compound, symmetry, theory, remark, enthalpy of formation [eV/atom]
InCdN, P4/nmm, DFT (LDA), doubtful: it includes the strain energy of another functional's geometry, 0.35
ZnCd4S4Se, R3m, DFT-r2SCAN, -, -0.81
Ir2Te, P63/mmc, MS2, doubtful: it includes the strain energy of another functional's geometry, 0.33
W5V2, C2/m, MACE-MPA-0 (machine-learned potential), -, -0.09
Sn2CdMg3O6, P4mm, r²SCAN+rVV10, -, -1.83
Ga6InSb7, R3m, DFT-r2SCAN, -, -0.22
AuPdCo6In4, P3m1, MACE-MPA-0 (machine-learned potential), -, 0.16
Sn3In3Cu4, P3m1, DFT-PBEsol, -, -0.02
RbLiMgSe2, I-4m2, DFT-PBEsol, -, -1.28
AgCo3Fe, Cmcm, DFT-HSE06, doubtful: it includes the strain energy of another functional's geometry, 0.17
SeOH2, Pca21, r²SCAN+D3(BJ), -, -0.41
Ca2SrBaSb2O, I4mm, DFT-HSE06, -, -1.78
Ag4InGaAl2S8, Amm2, DFT (LDA), doubtful: it includes the strain energy of another functional's geometry, -0.64
YCsCl2Br2, R3m, DFT-PBEsol, -, -2.07
Sn4Pb2S3Te3, Pm, DFT-r2SCAN, doubtful: it includes the strain energy of another functional's geometry, -0.38
Ni3W, Pmmn, TPSS, doubtful: it includes the strain energy of another functional's geometry, -0.11
HfAgScSe4, Imma, DFT-r2SCAN, -, -1.41
MoNb2As6, C222, mBEEF, -, -0.19
Hf4FeCu3, P4/mmm, DFT-r2SCAN, -, -0.12
Co4LuNaO8, F-43m, DFT-PBEsol, -, -1.59
Cr5Rh, P4/mmm, SevenNet-0 (machine-learned potential), -, -0.04
TiNaSe2, C2/c, LAK, doubtful: it includes the strain energy of another functional's geometry, -1.24
SnCuLa3Se7, P63, DFT-PBEsol, -, -1.42
PbRbGeO3F, P-6m2, SevenNet-l3i5 (machine-learned potential), -, -1.61